Computed values

compound, functional, remark, electronic dielectric constant, static dielectric constant
47.1Ta2O5-52.9BaO glass (mol%), r2SCAN+rVV10, a learned potential made the glass, 3.67, 15.7
68.9SnO2-21.9ZnO-9.3Al2O3 glass (mol%), r2SCAN+rVV10, a learned potential made the glass, 4.03, 14.3
47.8HfO2-43.5ZrO2-8.7Y2O3 glass (mol%), r2SCAN+rVV10, a learned potential made the glass, 4.48, 22.1
amorphous Ti53Ta36Al11 oxide, r2SCAN+rVV10, a learned potential made the glass, 4.57, 20.4
Si0.66Zr0.22Al0.12O0.496N0.963 glass, r2SCAN+rVV10, a learned potential made the glass, 4.22, 12.0
61.5SnO2-18.3Ga2O3-20.1WO3 glass (mol%), r2SCAN+rVV10, a learned potential made the glass, 4.06, 14.1
amorphous Ta74Si18Ge8 oxide, r2SCAN+rVV10, a learned potential made the glass, 3.66, 13.1
Ge28Sb19Te28Se25 glass, r2SCAN+rVV10, a learned potential made the glass, 16.2, 33.6